First-principles data

YFeB4 in Pbam | PBE | formation energy: -0.6 eV/atom
PbBaAsI in Pmm2, orthorhombic | LDA (remark: doubtful: it includes the strain energy of another functional's geometry) | formation energy: -0.7 eV/atom
InBPSb in R3m, rhombohedral | PBE (remark: doubtful: it includes the strain energy of another functional's geometry) | formation energy: 0.0 eV/atom
VMgNa2F8 in I-4, tetragonal | PBE+U | formation energy: -3.2 eV/atom